First-principles data

gas-phase reaction AsMe3 + HF → AsMe2F + CH4 by transition-state theory on CCSD(T)//PBE0-D3(BJ) (remark: not checked against measurements; the barrier from the reactants' complex may be much higher) → log10 of the pseudo-first-order rate constant in s⁻¹ at 100 Pa of co-reactant and 200 °C -20.6, log10 of the pseudo-first-order rate constant in s⁻¹ at 100 Pa of co-reactant and 300 °C -16.4, log10 of the pseudo-first-order rate constant in s⁻¹ at 100 Pa of co-reactant and 400 °C -13.4
the gas-phase reaction NbCl5 + HF → NbFCl4 + HCl by transition-state theory on r²SCAN-D4//PBE0-D3(BJ) (remark: not checked against measurements; the barrier from the reactants' complex may be much higher) → log10 of the pseudo-first-order rate constant in s⁻¹ at 100 Pa of co-reactant and 200 °C 4.1, log10 of the pseudo-first-order rate constant in s⁻¹ at 100 Pa of co-reactant and 300 °C 3.9, log10 of the pseudo-first-order rate constant in s⁻¹ at 100 Pa of co-reactant and 400 °C 3.8
gas-phase reaction TaEt5 + NH3 → TaEt4(NH2) + C2H6 by transition-state theory on PBE0-D3(BJ) (remark: not checked against measurements; the barrier from the reactants' complex may be much higher) → log10 of the pseudo-first-order rate constant in s⁻¹ at 100 Pa of co-reactant and 200 °C -1.3, log10 of the pseudo-first-order rate constant in s⁻¹ at 100 Pa of co-reactant and 300 °C -0.7, log10 of the pseudo-first-order rate constant in s⁻¹ at 100 Pa of co-reactant and 400 °C -0.2
gas-phase reaction Ga(iPr-amd)3 + H2O → Ga(OH)(iPr-amd)2 + HiPr-amd, iPr-amd: N,N'-diisopropylacetamidinato by transition-state theory on ωB97M(2)//PBE0-D3(BJ) (remark: not checked against measurements; the barrier from the reactants' complex may be much higher) → log10 of the pseudo-first-order rate constant in s⁻¹ at 100 Pa of co-reactant and 200 °C -2.3, log10 of the pseudo-first-order rate constant in s⁻¹ at 100 Pa of co-reactant and 300 °C -1.6, log10 of the pseudo-first-order rate constant in s⁻¹ at 100 Pa of co-reactant and 400 °C -1.1
gas-phase reaction Hf(NEtMe)4 + HF → HfF(NEtMe)3 + HNEtMe by transition-state theory on r²SCAN-D4//PBE0-D3(BJ) (remark: not checked against measurements; the reactants first form a complex; a lower saddle may have been missed; the barrier from the reactants' complex may be much higher; at the collision or kT/h limit) → log10 of the pseudo-first-order rate constant in s⁻¹ at 100 Pa of co-reactant and 200 °C 6.9, log10 of the pseudo-first-order rate constant in s⁻¹ at 100 Pa of co-reactant and 300 °C 6.9
gas-phase reaction SiH2(NMe2)2 + HF → SiHF(NMe2)2 + H2 by transition-state theory on r²SCAN-D4//PBE0-D3(BJ) (remark: not checked against measurements; the barrier from the reactants' complex may be much higher) → log10 of the pseudo-first-order rate constant in s⁻¹ at 100 Pa of co-reactant and 200 °C -6.9, log10 of the pseudo-first-order rate constant in s⁻¹ at 100 Pa of co-reactant and 300 °C -5.4, log10 of the pseudo-first-order rate constant in s⁻¹ at 100 Pa of co-reactant and 400 °C -4.2
gas-phase reaction HfCl4 + H2O → HfCl3(OH) + HCl by transition-state theory on CCSD(T)//PBE0-D3(BJ) (remark: not checked against measurements; the barrier from the reactants' complex may be much higher) → log10 of the pseudo-first-order rate constant in s⁻¹ at 100 Pa of co-reactant and 200 °C 1.5, log10 of the pseudo-first-order rate constant in s⁻¹ at 100 Pa of co-reactant and 300 °C 1.9, log10 of the pseudo-first-order rate constant in s⁻¹ at 100 Pa of co-reactant and 400 °C 2.1
gas-phase reaction Si2H6 + H2O → SiH2(SiH3)(OH) + H2 by transition-state theory on ωB97M(2)//PBE0-D3(BJ) (remark: not checked against measurements; the barrier from the reactants' complex may be much higher) → log10 of the pseudo-first-order rate constant in s⁻¹ at 100 Pa of co-reactant and 200 °C -14.2, log10 of the pseudo-first-order rate constant in s⁻¹ at 100 Pa of co-reactant and 300 °C -11.2, log10 of the pseudo-first-order rate constant in s⁻¹ at 100 Pa of co-reactant and 400 °C -9.0
gas-phase reaction CrO2Cl2 + NH3 → CrO2Cl(NH2) + HCl by transition-state theory on ωB97M-V//PBE0-D3(BJ) (remark: not checked against measurements; the barrier from the reactants' complex may be much higher) → log10 of the pseudo-first-order rate constant in s⁻¹ at 100 Pa of co-reactant and 200 °C -5.8, log10 of the pseudo-first-order rate constant in s⁻¹ at 100 Pa of co-reactant and 300 °C -4.3, log10 of the pseudo-first-order rate constant in s⁻¹ at 100 Pa of co-reactant and 400 °C -3.2
gas-phase reaction TiF4 + H2O → TiF3(OH) + HF by transition-state theory on ωB97M-V//PBE0-D3(BJ) (remark: not checked against measurements; the saddle lies below the separated products; the barrier from the reactants' complex may be much higher) → log10 of the pseudo-first-order rate constant in s⁻¹ at 100 Pa of co-reactant and 200 °C -0.7, log10 of the pseudo-first-order rate constant in s⁻¹ at 100 Pa of co-reactant and 300 °C 0.0, log10 of the pseudo-first-order rate constant in s⁻¹ at 100 Pa of co-reactant and 400 °C 0.5
gas-phase reaction Ga(OtBu)3 + H2O → Ga(OH)(OtBu)2 + tBuOH by transition-state theory on r²SCAN-D4//PBE0-D3(BJ) (remark: not checked against measurements; the saddle lies below the separated products; the reactants first form a complex; the barrier from the reactants' complex may be much higher; at the collision or kT/h limit) → log10 of the pseudo-first-order rate constant in s⁻¹ at 100 Pa of co-reactant and 200 °C 7.0
gas-phase reaction MoOCl4 + H2O → MoOCl3(OH) + HCl by transition-state theory on CCSD(T)//PBE0-D3(BJ) (remark: not checked against measurements; the barrier from the reactants' complex may be much higher) → log10 of the pseudo-first-order rate constant in s⁻¹ at 100 Pa of co-reactant and 200 °C -0.3, log10 of the pseudo-first-order rate constant in s⁻¹ at 100 Pa of co-reactant and 300 °C 0.3, log10 of the pseudo-first-order rate constant in s⁻¹ at 100 Pa of co-reactant and 400 °C 0.7